First-principles data

Zn-for-Sn substitution in suspended single-layer SnS with puckered (phosphorene-like) structure | HSE06 (remark: the defect holds the carrier little better than the perfect sheet does; such values missed their lab check) | transition level (2-/0) above Ev: 2.23 eV | transition level (2-/0) below Ec: 0.00 eV | ε(0/-2) − E_vac: -2.98 eV
monoclinic HfO2 [P21/c], interstitial B, net spin 1 μB at charge 0 and 0 μB at charge -1 | HSE06 (remark: one charge is never the lowest (negative U); the host also self-traps holes; such energies were too low in their lab check) | vertical optical emission energy, defect to valence band, charge -1 before capture: 3.20 eV
CH3CCH2 adsorbed on N/Ti-terminated TiN(100) | r²SCAN+rVV10//rev-vdW-DF2 (remark: the same calculation in rev-vdW-DF2 missed its lab check) | reaction energy of formation from gaseous CH4 and gaseous H2: 3.27 eV
amorphous In-Ga-Zn-O (In:Ga:Zn = 2:1:1), Zn atom (bonded to 4 O; 3.53 Å from the defect) at interstitial H (charge +1; as a hydroxyl; nearest metals Zn at 2.4 Å, In at 2.6 Å, Zn at 2.6 Å, Ga at 2.7 Å and In at 2.8 Å) | r2SCAN (remark: not checked against measurements; a learned potential made the glass; includes a lasting rearrangement of the glass; without the cell's charged background, about 0.2 eV higher per unit of positive charge; with the core hole its sign may differ) | Zn 1s binding energy shift in the initial-state approximation, relative to the Zn mean in the pristine film: 0.37 eV | initial-state ΔBE(Zn 1s) vs. the same atom without the defect: -0.02 eV